1. Ti$_3$Co$_2$Au$_3$ (space group P$\bar{6}$2m, No. 189): MACE-MPA-0 (machine-learned potential) ΔE$_f$ -0.4 eV atom⁻¹
2. Hf$_2$BiSb$_3$ (space group Fmm2, No. 42): r²SCAN ΔE$_f$ -0.4 eV atom⁻¹
3. Cu3InS6 (space group Cmmm): GGA-PBEsol ΔE$_f$ -0.1 eV atom⁻¹
4. Ta$_2$NbAl$_5$ (space group I4/mmm, No. 139): RPA@r2SCAN ΔE$_f$ -0.3 eV atom⁻¹
5. Pd$_3$Ni$_3$Ag$_2$AuIn$_6$ (space group R3, No. 146): GGA-PBEsol ΔE$_f$ -0.2 eV atom⁻¹
6. ordered Rb$_{1.5}$Na$_{0.5}$AgBi (space group Pm, No. 6): GGA-PBEsol ΔE$_f$ -0.3 eV atom⁻¹
7. Pb$_2$Bi$_2$S$_7$ (space group Imma, No. 74): MACE-MPA-0 (machine-learned potential) ΔE$_f$ -0.1 eV atom⁻¹
8. TaCo (space group Cmcm, No. 63): MACE-MPA-0 (machine-learned potential) ΔE$_f$ -0.2 eV atom⁻¹